an adlayer of IrCp on Ir(211) (supercell area of 1.09 nm²) was studied in rev-vdW-DF2 (remark: a forced packing, past saturation), where its Φ at 5.5 adsorbates per nm² equals 3.68 eV and its q_Bader per adsorbate (average, 5.5 nm⁻²) equals -0.08 e.
A free-standing 1.68 nm thick (10-10) film of MoP [P-6m2] (12 atomic layers, unlike faces with the top one P-terminated) was studied in PBEsol on rescaled r2SCAN geometries (remark: this method missed its lab check on elements' work functions), where its work function Φ averaged over both faces equals 4.86 eV.
A free-standing [0001] nanowire (d = 0.45 nm) of Co [P6₃/mmc] (periodic cell containing 6 atoms) was studied in RPBE on rescaled PBEsol geometries (remark: this method missed its lab check on elements' work functions), where its electron work function equals 4.04 eV.
Within PBEsol on rescaled r2SCAN geometries, a freestanding 0.52 nm thick membrane with (100) surface orientation, made of NbAs [I4₁md] (3-layer slab) (remark: this method missed its lab check on elements' work functions) is found to have an electron work function of 4.53 eV.
initially bare cubic TaN(100), after replacing 2.6 N per nm² by O (0.77 nm² cell) was studied in r2SCAN+rVV10 (remark: a rebuilt layer, which a real surface needn't reach; r2SCAN+rVV10's magnetism here may be an artefact; the starting surface has a lower form), where its φ equals 4.75 eV and its work function change upon surface modification equals 1.63 eV.
S-adsorbed Al(111) (θ = 3.6 S/nm², initially adsorbate-free surface) (0.83 nm² supercell) was studied in r2SCAN+rVV10 (remark: this method missed its lab check on level shifts), where its φ equals 4.57 eV and its work function change upon surface modification equals 0.38 eV.
a pseudomorphic Au overlayer on Ir(100) (2 atomic layers) was studied in r2SCAN+rVV10, where its E_vac − EF equals 5.26 eV, its minimum first-layer–substrate Ir distance equals 2.88 Å, its average Bader charge of the first-layer atoms equals -0.01 e, its magnitude of the Hirshfeld spin population N↑ − N↓ per atom in the top layer equals 0.00 Bohr magnetons and its εd − EF (top layer) equals -3.68 eV.
Within rev-vdW-DF2, one Ir atom on suspended single-layer 1H-TaS₂ with two vertically aligned S vacancies, one per face (as adsorbed, periodic sheet model with 46 atoms) is found to have an E_vac − EF on the atom's side of 5.84 eV.
A free-standing [100] nanowire (d = 1.01 nm) of Mo [Im-3m] (periodic cell containing 16 atoms) was studied in r²SCAN (remark: this method missed its lab check on elements' work functions), where its electron work function equals 4.04 eV.
Within rev-vdW-DF2, an adlayer of CH3 on Si-terminated hexagonal MoSi2(10-11) (1.07 nm² cell) (remark: lies above a mixture of thinner and denser layers in rev-vdW-DF2) is found to have a Φ at 7.5 adsorbates per nm² of 3.64 eV and a q_Bader per adsorbate (average, 7.5 nm⁻²) of -0.65 e.
Within r2SCAN+rVV10, one Ti atom on free-standing graphene with a six-atom hole (one ring) whose 6 rim atoms each carry one H (where it lands, in a periodic sheet of 72 atoms) is found to have an E_vac − EF on the atom's side of 3.47 eV.
An inhibitor layer of thiophene (bound by thiophene → C4H4S*) on bare W(110) slab (A = 1.48 nm², θ = 0.7 molecules nm⁻²) was studied in r2SCAN+rVV10, where its E_vac − EF equals 4.47 eV.
Within rev-vdW-DF2, OH adlayer on Al-terminated RuAl(100) (supercell area of 1.07 nm²) is found to have a Φ at 7.4 adsorbates per nm² of 3.48 eV, a q_Bader per adsorbate (average, 7.4 nm⁻²) of -0.90 e, a Φ at 14.9 adsorbates per nm² of 3.60 eV and a q_Bader per adsorbate (average, 14.9 nm⁻²) of -0.86 e.
Within r2SCAN+rVV10, O-adsorbed Cu(110) (θ = 16.7 O/nm², initially adsorbate-free surface) (0.72 nm² supercell) (remark: a rebuilt layer, which a real surface needn't reach; r2SCAN+rVV10's magnetism here may be an artefact; this method missed its lab check on level shifts) is found to have a φ of 5.34 eV and a work function change upon surface modification of 0.80 eV.
Within r²SCAN, a free-standing 0.62 nm thick (111) film of NiSi2 [Fm-3m] (6 atomic layers, both faces Si-terminated and cut 0.78 Å above the next Ni layer, with 8 Cl atoms/nm² adsorbed in an ordered layer on the top face) (remark: this method missed its lab check on elements' work functions) is found to have a work function Φ averaged over both faces of 5.65 eV.
Within r2SCAN+rVV10, a pseudomorphic Ag overlayer on Pt(110) (3 atomic layers) (remark: the program warned about an electronic state; the slab's magnetism may be an artefact) is found to have an E_vac − EF of 4.18 eV, a minimum first-layer–substrate Pt distance of 2.82 Å, an average Bader charge of the first-layer atoms of 0.16 e, a magnitude of the Hirshfeld spin population N↑ − N↓ per atom in the top layer of 0.00 Bohr magnetons and an εd − EF (top layer) of -4.33 eV.
Within RPBE on rescaled r2SCAN geometries, a freestanding 0.5 nm thick membrane with (001) surface orientation, made of TiSi [Pnma] (thickness 8 atomic layers, two mixed Si/Ti surfaces, each cut 1.13 Å above the underlying Si/Ti layer) (remark: this method missed its lab check on elements' work functions) is found to have an electron work function of 3.95 eV.
Within rev-vdW-DF2, an adlayer of atomic F on Si/Ti-terminated Ti5Si3(0001) (1.44 nm² cell) (remark: the surface itself rearranges; lies above a mixture of thinner and denser layers in rev-vdW-DF2; the program warned about an electronic state) is found to have a Φ at 12.5 adsorbates per nm² of 5.86 eV and a q_Bader per adsorbate (average, 12.5 nm⁻²) of -0.80 e.
Within RPBE on rescaled r2SCAN geometries, a freestanding 1.17 nm thick membrane with (010) surface orientation, made of NiSi [Pnma] (thickness: 7 atomic layers, adsorbate: O (ordered, top side only), coverage: 3.5 atoms/nm²) (remark: this method missed its lab check on elements' work functions) is found to have a work function Φ averaged over both faces of 4.76 eV.
an adlayer of CO on Al/Co-terminated CoAl(110) (0.91 nm² cell) was studied in rev-vdW-DF2 (remark: the program warned about an electronic state), where its Φ at 4.4 adsorbates per nm² equals 5.67 eV and its q_Bader per adsorbate (average, 4.4 nm⁻²) equals -0.31 e.
Within RPBE on rescaled r2SCAN geometries, a free-standing 0.94 nm thick (10-10) film of Ru [P63/mmc] (8 atomic layers, both faces Ru-terminated and cut 0.78 Å above the next layer) (remark: this method missed its lab check on elements' work functions) is found to have an electron work function of 4.55 eV.
A free-standing 0.56 nm diameter [100] nanowire of NiAl [Pm-3m] (6 atoms per repeat, as Al3Ni3) was studied in PBEsol on rescaled r2SCAN geometries (remark: this method missed its lab check on elements' work functions), where its electron work function equals 4.42 eV.
A free-standing [100] nanowire (d = 0.96 nm) of TiN [Fm-3m] (modeled as a periodic Ti₁₆N₁₆ cell of 32 atoms) was studied in PBEsol on rescaled r2SCAN geometries (remark: this method missed its lab check on elements' work functions), where its electron work function equals 2.88 eV.
Within PBEsol on rescaled r2SCAN geometries, a free-standing [111] nanowire (d = 0.42 nm) of CoSi [P2₁3] (modeled as a periodic Co₅Si₅ cell of 10 atoms) (remark: this method missed its lab check on elements' work functions; partly reconstructed from the ideal cut) is found to have an electron work function of 4.67 eV.